DFT results

[harmonic transition-state theory on r2SCAN+rVV10//rev-vdW-DF2] decomposition of adsorbed COOH to adsorbed CO and adsorbed OH on the Rh(100) surface (remark: the same calculation in rev-vdW-DF2 missed its lab check on barriers; the saddle is mainly another motion than the bond's breaking): decadic logarithm of the forward rate coefficient in s⁻¹ at 200 °C = 6.7, decadic logarithm of the forward rate coefficient in s⁻¹ at 300 °C = 7.9, decadic logarithm of the forward rate coefficient in s⁻¹ at 400 °C = 8.8, log10 of the reverse rate constant in s⁻¹ at 300 °C, per site at unit coverages = 0.9